[DD-PBE0 on HSE06 geometries] 2H-aluminum nitride, Ti_Al–Mg_Al, charge -1, spin 1/2, about Cs symmetry, nucleus: Al with 4 N at 1.84 to 1.90 Å, 3.12 Å from the atom with the most spin, mean of 2 alike: quadrupole coupling eQVzz/h of ²⁷Al = 3.10 MHz, net spin on the atom (in its Voronoi cell) = 0.002 electrons
[r²SCAN on HSE06 geometries] alpha-alumina (No. 167), Co_i center, charge +1, spin 1, about S6 symmetry, nucleus: Al with 6 O at 1.84 to 2.01 Å and 1 Co at 2.18 Å, 2.18 Å from the atom with the most spin, mean of 2 alike: quadrupole coupling eQVzz/h of ²⁷Al = -5.76 MHz, net spin on the atom (in its Voronoi cell) = -0.012 electrons